Simulation summary

chalcopyrite CuBSe₂, Co_Cu
functional: r2SCAN with HSE06 band edges
N_unpaired (q = +1): 3
N_unpaired (q = 0): 2
N_unpaired (q = -1): 1